Calculated properties

- head-to-tail 90° (101) domain wall in tetragonal PbTiO3 containing a substitutional Ga_Ti defect, defect at (0.5, 0.5, 0.5) in the nonpolar prototype cell, charge -1, areal density on the wall of 1 per 89 Å²: PBEsol on r2SCAN+rVV10 geometries (remark: not checked against measurements; the periodic cell distorts the wall's potential step; uncorrected for its images' field, which can attract the wall; a lower bound) overall DW propagation barrier across the defect site (easier direction) 0.122 eV, overall energy barrier for the domain wall to pass the defect, harder direction 0.123 eV
- Y in place of Hf at the 180° domain wall on (010) in polar orthorhombic (Pca21) Hf0.5Zr0.5O2, with the tetragonal pattern kept and the polar layers in register, cations ordered in planes that alternate along c, at -1% biaxial strain across the polar axis, charge -1, defect at (0, 0, 0) of the non-polar parent's cell, one defect per 53 Å² of wall, wall moving with oxygen staying in its cation tetrahedron: PBEsol on r2SCAN+rVV10 geometries (remark: not checked against measurements; the wall slides freely from some places; uncorrected for its images' field, which can attract the wall) overall DW propagation barrier across the defect site (easier direction) 0.336 eV, overall energy barrier for the domain wall to pass the defect, harder direction 0.493 eV